reaction Mo(acac)3(g) + 0.4688 AlH3(N(CH3)3)(g) → Mo(s) + 0.4688 AlH3(g) + 51/16 CH2CCHCCH(g) + 0.4688 HCN(g) + 6 H2O(g), acac: acetylacetonate; rev-vdW-DF2 (remark: this method missed its lab check, putting depositions too far uphill); ZPE-uncorrected reaction energy (electronic energies only) 15.23 eV; reaction Gibbs energy at 200 °C with all gaseous species at partial pressures of 1 bar 7.35 eV; reaction Gibbs energy at 300 °C with all gaseous species at partial pressures of 1 bar 5.86 eV; reaction Gibbs energy at 400 °C with all gaseous species at partial pressures of 1 bar 4.39 eV